Calculated properties

| Compound | Space group | Case | Functional | Remark | Result |
|---|---|---|---|---|---|
| AuCuIn | I4mm, tetragonal | - | MS-B86bl | - | near-Fermi-level density of states (DOS, window half-width ≈ 0.2 eV) 0.287 states/eV per atom; average v_F 11.41 10⁵ m/s |
| Ag6Cu | R-3 | (11-20) surface, 7.5 Å film | r2SCAN+rVV10 | doubtful | near-Fermi-level density of states (DOS, window half-width ≈ 0.2 eV) 0.254 states/eV per atom |
| TaMoSi | Ima2 | - | vdW-DF-cx | - | near-Fermi-level density of states (DOS, window half-width ≈ 0.2 eV) 0.787 states/eV per atom |
| Sc₂ZnN(001) surface | Cmcm, orthorhombic | thickness t = 4.4 Å | HISS | - | near-Fermi-level density of states (DOS, window half-width ≈ 0.2 eV) 0.653 states/eV per atom |
| CaRh₂Ge₂(100) surface | I4/mmm, tetragonal | thickness t = 6.2 Å | HSE | - | near-Fermi-level density of states (DOS, window half-width ≈ 0.2 eV) 0.468 states/eV per atom |
| PdAu₂Sn₄(010) surface | C2/m, monoclinic | thickness t = 4.2 Å | HSE12s | - | near-Fermi-level density of states (DOS, window half-width ≈ 0.2 eV) 0.493 states/eV per atom |
| NiTi(010) surface | Pnma, orthorhombic | thickness t = 8.1 Å | LDA | - | near-Fermi-level density of states (DOS, window half-width ≈ 0.2 eV) 1.195 states/eV per atom |
| Li | - | (0001) film, film thickness ~15 Å | r²SCAN | - | near-Fermi-level density of states (DOS, window half-width ≈ 0.2 eV) 0.481 states/eV per atom |